First-principles data

Task: estimate the HSE12s result for a (110) film of Tl5BiTe4 (about 9 Å thick (on the ordered crystal's own axes), with In for the outermost Tl).
Answer: electron affinity 3.71 eV

Task: estimate the GAM result for NaCl-type InP (remark: doubtful).
Answer: density of states within about 0.4 eV of the Fermi level 0.439 states/eV per atom

Q: What does PET-OMAD-S (machine-learned potential) give for a Li substitutional on Cu (site 1 of 3) in Ca$_{4}$Cu$_{3}$Al (Pmm2) (sublattice concentration 1/12)?
A: The substitution energy is 0.33 eV.

Task: estimate the DFT (PBEsol) result for SbGaS$_{2}$Te(010) (Cc) (9.3 Å thick film).
Answer: theoretical smallest direct gap 1.048 eV

Task: estimate the DFT (PBEsol) result for YGe(001) (I4$_{1}$/amd) (21.3 Å thick film).
Answer: surface energy 1.03 J/m²

Task: estimate the hybrid DFT (HSE06) result for a neutral Sc-on-Ge antisite in YScGe2O7 (C2) (33-atom cell).
Answer: theoretical widest gap near the Fermi level 4.064 eV, theoretical gap between filled and empty levels 1.810 eV, net spin moment of the cell 1 μB and largest spin moment on one atom 0.726 μB

Q: What does hybrid DFT (HSE06) give for a Sb substitutional on Se in Cd$_{2}$Zn$_{2}$S$_{3}$Se (P2) (sublattice concentration 1/4)?
A: The theoretical gap between filled and empty levels is 0.770 eV, the net spin moment of the cell is 1 μB and the largest spin moment on one atom is 0.278 μB.

Q: What does DFT (PBEsol) give for the (010) surface of ZrInSb2 (Amm2) (5.9 Å film) (remark: doubtful)?
A: The density of states within about 0.2 eV of the Fermi level is 0.643 states/eV per atom.